Calculated properties

Formula	Space group	System	Functional	Remark	Result
lithium niobium oxide Li$_{7}$NbO$_{6}$	R3, No. 146	+3% (10$\bar{1}$0) biaxial strain, out-of-plane dimension fixed	HSE06@PBE	-	calculated band-gap energy 5.75 eV
ordered PdGe$_{0.5}$Si$_{0.5}$	P2$_{1}$, No. 4	-	SCAN	doubtful: it includes the strain energy of another functional's geometry	formation enthalpy -0.39 eV per atom
Ni$_{3}$AuAg$_{2}$ intermetallic	P$\bar{3}$m1, No. 164	-	DFT-PBE	-	formation enthalpy 0.21 eV per atom
ordered MgTe$_{0.5}$S$_{0.5}$	P$\bar{4}$m2, No. 115	-	PET-OMAD-S (machine-learned potential)	without LO-TO splitting	top zone-centre optical mode 302 cm^-1
ordered CdS$_{0.75}$Se$_{0.25}$	Pm, No. 6	-	DFT-r2SCAN	-	CBM effective mass 0.14 m_e
ordered CdSe$_{0.5}$Te$_{0.5}$	P3m1, No. 156	-	PET-OMat-S (machine-learned potential)	-	bulk modulus K 39 GPa
ordered Hf$_{0.75}$Zr$_{0.25}$O$_{2}$	Amm2, No. 38	-	PET-OMat-S (machine-learned potential)	-	volume 11.3 Å3/atom
V2TaTiC4	P2/c	+1.5% biaxial strain in the (100) plane	DFT-r2SCAN	-	volume 10.0 Å3/atom
ordered Ge$_{0.875}$Si$_{0.125}$	P3m1, No. 156	+1% (0001) biaxial strain, out-of-plane dimension fixed	Tersoff (force field)	-	elastic strain energy 2.761 meV atom⁻¹; avg. in-plane stress (+ = tension) 1.934 GPa
ordered Ga$_{0.5}$Al$_{0.5}$N	P3m1, No. 156	+4.5% (0001) biaxial strain, out-of-plane dimension fixed	GLLB-SC	-	CBM effective mass 0.23 m_e
silver indium tin antimonide Ag$_{9}$InSnSb	P4mm, No. 99	[110] axis strained uniaxially by +0.8%	DFT-PBE	-	average transverse strain -0.273 %
tin tungsten oxide SnWO$_{5}$	I4mm, No. 107	-	DFT-PBE	-	ρ 4.771 g cm⁻³; mean nearest-neighbour distance 1.867 angstrom; lattice parameter a 5.331 angstrom; length of lattice vector c 9.370 angstrom; mean Sn-site bond distance (CN = 5) 2.005 angstrom
indium gallium aluminum nitride InGaAlN$_{3}$	Cmc2$_{1}$, No. 36	-	DFT-PBE	-	calculated lowest direct bandgap 1.463 eV
PtSTe	R3m	-	optB88-vdW	doubtful	N(E) within ~0.2 eV of E$_{F}$ 0.633 states/eV per atom
CdSiS$_{2}$	P$\bar{6}$m2, No. 187	-	rSCAN	-	N(E) within ~0.2 eV of E$_{F}$ 0.155 states/eV per atom
titanium niobium carbide Ti$_{3}$Nb$_{5}$C$_{4}$	P3m1, No. 156	-	DFT-PBE	-	volume 13.6 Å3/atom
SbVSe$_{4}$	P$\bar{6}$m2, No. 187	magnetic moments reversed on every other (0001) plane	PBE+D3(BJ)	-	ρ 6.075 g cm⁻³; mean nearest-neighbour distance 2.655 angstrom
indium gallium aluminum nitride InGa$_{2}$Al$_{3}$N$_{6}$	Cm, No. 8	-	DFT-PBE	doubtful	hole effective mass m$_{h}$* harmonically averaged over directions 0.701 m_e
hafnium rhodium germanide HfRhGe	P$\bar{6}$2m, No. 189	[0001] axis strained uniaxially by -2%	DFT-PBE	-	N(E) within ~0.2 eV of E$_{F}$ 0.751 states/eV per atom; elastic strain energy 2.594 meV atom⁻¹; σ$_{uniaxial}$ (tensile > 0) -2.412 GPa
strontium fluoride SrF$_{2}$	Pmc2$_{1}$, No. 26	-	PET-MAD-S 1.6+D3(BJ) (machine-learned potential)	-	relative energy (fluorite-type polymorph taken as zero) 227.5 meV atom⁻¹
TiPt$_{3}$SSe$_{7}$	Pm, No. 6	-	PBE+D3(BJ)	-	formation enthalpy -0.53 eV per atom
lutetium scandium zirconium oxide LuScZr$_{2}$O$_{7}$	Imma, No. 74	-	r²SCAN0	-	calculated lowest direct bandgap 4.652 eV
ordered Sn$_{0.5}$Si$_{0.5}$O$_{2}$	I$\bar{4}$, No. 82	-	DFT-PBEsol	-	ε(0) 5.0
Ag$_{2}$CuSn intermetallic	Pmn2$_{1}$, No. 31	-	PBE+D3	-	volume 17.7 Å3/atom